Calculated properties

* Si(100)-(2×1), with one Cl on each dimer atom, etch step Cl2(g) → Cl (near the surface, with no covalent bond to it) + Cl (on a further Si), with none of the surface's bonds parted (the first reaction of Cl2 near the Si-Ge back bond of (*Ge)SiCl3; once the site has reacted with 2 Cl2; Ge in place of three of the site's Si neighbours), 1.18 nm² cell: rev-vdW-DF2//r2SCAN+rVV10 (remark: r2SCAN+rVV10 missed its lab check on barriers; a higher saddle may lie on the way; another bond may react more easily; includes the strain of a crowded layer; the product is barely a minimum) transition-state energy relative to the final state, ETS − EFS -0.03 eV
* N vacancy in the near-interface region of Si3N4 on polar-face GaN, 1.4 Å into the amorphous Si3N4 from interface 2, the N face, (000-1), of GaN against Si3N4, total charge +1, reaction: the N vacancy + H2 → 2 H on its cations: HISS (remark: one path at one site in one model; the bonds that change differ from those named; not checked against measurements) back-reaction barrier, Eb,rev 1.38 eV
* bare α-Al2O3(0001), ligand transfer O* + MoF6 → O-MoF5* + F*, which hands F to a top Al atom (originally bonded to 3 O), 1.37 nm² cell: ωB97M-V//r2SCAN+rVV10 (remark: not checked against measurements; other bonds change too) transition-state energy relative to the final state, ETS − EFS 2.04 eV
* α-cristobalite SiO2(101) terminated by 4.9 non-geminal single silanol groups per nm², reaction O-H* + SiMe2(NMe2)2 → O-SiMe2(NMe2)* + HNMe2 (first ligand exchange), surface cell area 1.63 nm²: rev-vdW-DF2//r2SCAN+rVV10 (remark: r2SCAN+rVV10 missed its lab check on barriers; a higher saddle may lie on the way; the by-product is still bonded) reverse barrier height with respect to the products in their adsorbed state -0.03 eV
* GaN(0001), with three Cl for every four top Ga atoms, etch step *GaCl + *N + HF(g) + H2O(g) → *GaCl-F + *N-H + H2O(g) (HF splitting its H-F bond over GaCl and N, with H2O as the proton's relay), starting geometry around one N atom: N-Ga bonds of 1.93, 1.94, 1.95 and 1.98 Å, in a cell of 1.05 nm²: HSE06-D3(BJ)//r2SCAN+rVV10 (remark: not checked against measurements; a higher saddle may lie on the way; other bonds change too; the polar slab has an unscreened field; the product isn't quite the equation's; the saddle covers only a later part of the step; the saddle covers only part of the step) energy barrier of the back reaction from the adsorbed products 0.88 eV
* clean m-HfO2(-111), etch step PF3(g) → F (on 1 Hf) + PF2 (on 2 Hf and 1 O) (PF3 breaking its P-F bond), surface unit cell of 1.31 nm²: rev-vdW-DF2//r2SCAN+rVV10 (remark: not checked against measurements; the path starts from an adduct; the saddle covers only a later part of the step; the saddle covers only part of the step) transition-state energy relative to the final state, ETS − EFS 0.05 eV
* a Si dangling bond (backed by two C and one N) near the interface of nitrided SiO2 on 4H-SiC(11-20), 0.6 Å into the 4H-SiC from interface 1, total charge 0, reaction: Si-H + HF → Si-F + H2: r2SCAN+rVV10 (remark: one path at one site in one model; the products have a lower arrangement; not checked against measurements) back-reaction barrier, Eb,rev 1.82 eV, reaction energy ΔEr (EFS − EIS) -0.62 eV
* Ge(111) with a full layer of Cl, one on each top Ge atom, etch step (*Ge)3GeCl + H(g) → (*Ge)2GeHCl + *Ge• (H• breaking the Ge-Ge back bond), surface unit cell of 1.25 nm²: HSE06-D3(BJ)//r2SCAN+rVV10 (remark: this method missed its lab check on barriers; its electronic state is in doubt; semilocal DFT tends to lower or remove radicals' barriers; the saddle may be that of another motion) transition-state energy relative to the final state, ETS − EFS 0.77 eV